{"compound": "SiTi", "space_group": "Pnma", "system": "0.2 at.% excess Si", "method": "PBEsol + transition-state theory with r²SCAN vibrations", "remark": "the same calculation in r2SCAN missed its lab check on diffusion in compounds; leaves out a mechanism that could be faster; a lower path may exist", "activation energy for net-transport (non-tracer) diffusion of Ti along the c axis at 300 °C [eV]": 3.38, "base-10 logarithm of the net-transport diffusion coefficient of titanium along [001], as distinct from its tracer value, in cm²/s at 100 °C": -50.2, "base-10 logarithm of the net-transport diffusion coefficient of titanium along [001], as distinct from its tracer value, in cm²/s at 300 °C": -34.3, "base-10 logarithm of the net-transport diffusion coefficient of titanium along [001], as distinct from its tracer value, in cm²/s at 400 °C": -29.9}
{"compound": "Al₃Ti", "space_group": "I4/mmm", "system": "0.2 at.% excess Al, D022 structure", "method": "RPBE + transition-state theory with r²SCAN vibrations", "remark": "the same calculation in r2SCAN missed its lab check on diffusion in compounds; a lower path may exist", "activation energy for net-transport (non-tracer) diffusion of Ti along the c axis at 300 °C [eV]": 4.33, "base-10 logarithm of the net-transport diffusion coefficient of titanium along [001], as distinct from its tracer value, in cm²/s at 100 °C": -59.4, "base-10 logarithm of the net-transport diffusion coefficient of titanium along [001], as distinct from its tracer value, in cm²/s at 300 °C": -39.2, "base-10 logarithm of the net-transport diffusion coefficient of titanium along [001], as distinct from its tracer value, in cm²/s at 400 °C": -33.5}
{"compound": "Si₃Ti₅", "space_group": "P6₃/mcm", "system": "0.2 at.% excess Si", "method": "r²SCAN + transition-state theory with r²SCAN vibrations", "remark": "this method missed its lab check on diffusion in compounds; a lower path may exist", "activation energy for net-transport (non-tracer) diffusion of Ti along the c axis at 300 °C [eV]": 3.40, "base-10 logarithm of the net-transport diffusion coefficient of titanium along [001], as distinct from its tracer value, in cm²/s at 100 °C": -48.0, "base-10 logarithm of the net-transport diffusion coefficient of titanium along [001], as distinct from its tracer value, in cm²/s at 300 °C": -32.0, "base-10 logarithm of the net-transport diffusion coefficient of titanium along [001], as distinct from its tracer value, in cm²/s at 400 °C": -27.5, "frequency factor D0 for net transport of titanium along c, as distinct from tracer diffusion [cm²/s]": 0.008, "c-axis diffusion activation volume of Ti for net transport, not tracer diffusion [atomic volumes]": 0.81}
{"compound": "Si₂Ti", "space_group": "Fddd", "system": "stoichiometric crystal, with a the shortest axis and c the longest", "method": "PBEsol + transition-state theory with r²SCAN vibrations", "remark": "the same calculation in r2SCAN missed its lab check on diffusion in compounds; leaves out a mechanism that could be faster; a lower path may exist", "activation energy for net-transport (non-tracer) diffusion of Ti along the c axis at 300 °C [eV]": 5.09, "base-10 logarithm of the net-transport diffusion coefficient of titanium along [001], as distinct from its tracer value, in cm²/s at 100 °C": -67.4, "base-10 logarithm of the net-transport diffusion coefficient of titanium along [001], as distinct from its tracer value, in cm²/s at 300 °C": -43.4, "base-10 logarithm of the net-transport diffusion coefficient of titanium along [001], as distinct from its tracer value, in cm²/s at 400 °C": -36.8}